Crystal  Case  Functional  Remark  Result
freestanding (001)-oriented monoclinic Hf0.5Zr0.5O2 (P21/c) thin film with a thickness of 6 cation layers  layered Hf/Zr ordering, 2 adsorbed NH3 per face, 27 Å² surface cell  r2SCAN+rVV10  not checked against measurements; the lowest empty level may be a vacuum state; sensitive to the arrangement of H; the k-mesh can miss a band edge  electron affinity (face with the higher vacuum level) 0.75 eV; electron affinity (face with the lower vacuum level) 0.57 eV; calculated band gap (counting any surface states) 3.66 eV
a free-standing (100) film of 5 cation layers cut from brookite (Pbca) TiO2  indexed on a 9.2 × 5.4 × 5.1 Å cell, bare  one-shot HSE06 on r2SCAN+rVV10 orbitals and geometries  not checked against measurements; one-shot gaps come out too wide in this compound; the k-mesh can miss a band edge  electron affinity (from the bulk band edge, face with the higher vacuum level) 4.66 eV; electron affinity (from the bulk band edge, face with the lower vacuum level) 4.50 eV
free-standing HfO2 slab (parent phase: polar orthorhombic Pca21, orientation: (110), cation layers: 7)  bulk P ∥ c, clean slab  HSE06 on r2SCAN+rVV10 geometries  not checked against measurements; the k-mesh can miss a band edge  electron affinity (from the bulk band edge, face with the higher vacuum level) 0.88 eV; electron affinity (from the bulk band edge, face with the lower vacuum level) 0.75 eV
a free-standing (100) film of 6 cation layers cut from monoclinic (P21/c) ZrO2  with 1 HF taken up on each face per 28 Å² cell  r2SCAN+rVV10  not checked against measurements; sensitive to the arrangement of H; the k-mesh can miss a band edge  electron affinity (from the bulk band edge, mean of both faces) 4.08 eV